DFT results

Y3Sc2AlN6 (space group #12), Sc_{Y}^0 (site 2 of 2), 36-atom cell by vdW-DF-C09 => calculated occupied-unoccupied gap 0.193 eV
SrScAgTe3 (space group #63) by PET-OMAD-S (machine-learned potential) => E_f -1.10 eV/atom
Ca3Zn8In3 (space group #12), Ga_{In} (8-fold site), 1 in 6 by DFT-r2SCAN => DOS within ~0.4 eV of E_F 0.352 states/eV per atom
W2Mo3S10 (space group #8) by r²SCAN+rVV10 => m_h* (harmonic average over directions) 0.702 m_0
Ga3B2NP4 (space group #160), (11-20) surface, 3.4 Å film by HISS+SOC (remark: doubtful: it includes the strain energy of another functional's geometry) => surface energy γ 0.58 J/m^2
HfMn4P2 (space group #136) by DFT-r2SCAN => C33 446.3 GPa, C44 143.6 GPa, ν_H 0.309, longitudinal wave velocity of the polycrystalline aggregate 6.701 km/s, v_t (polycrystal) 3.521 km/s, elastic Debye temperature θ_D 513.2 K
HfMoCN (space group #157), Cr_{Mo} (6-fold site), 16.7% Cr by DFT-r2SCAN => DOS within ~0.4 eV of E_F 0.425 states/eV per atom
alpha-copper(II) orthovanadate, P_{O} (site 2 of 4), 1 in 16 by DFT-PBEsol => average distance from the impurity site to the 3 nearest atoms 2.041 Å, volumetric strain based on volume per atom 12.56 %
NaTaOCl4, free-standing 2D crystal by DFT-PBEsol => ionization potential (IP) 7.78 eV
CrAu12In3 (space group P4/mmm), neutral Au vacancy (site 4 of 5), 32-atom cell by DFT-r2SCAN => average nearest-neighbor outward relaxation at the defect site -0.053 Å, largest displacement of a host atom 0.120 Å
BaSr2AlO4F (space group #140), Bi_{Sr}, 1 in 8 by DD-r²SCANH (remark: doubtful) => calculated largest gap near E_F 3.265 eV
Nb2VAu (space group P4/mmm) by DFT-r2SCAN => V/N 16.7 Å³/atom